## Ge4 Pd1 Pt1 (space group P4/mmm), on the lattice of PtPdSn4
AM05 results
computed band gap: 0.00 eV

## Pt4 Sb4 Zr3 (space group I-42m)
PBEsol results
mean electron effective mass: 0.35 electron masses

## Ge1 Zr2 (space group I4/mcm)
HISS results
elastic constant C33: 272.2 GPa
elastic constant C44: 119.7 GPa
Poisson's ratio (Hill average): 0.194
longitudinal speed of sound in a polycrystal: 6.230 km/s
transverse speed of sound in a polycrystal: 3.839 km/s
elastic Debye temperature: 465.9 K

## Cu3 Li1 Te4 Ti1 (space group P-43m), +4.5% biaxial strain in the (111) plane
PBEsol results
computed smallest direct gap: 1.364 eV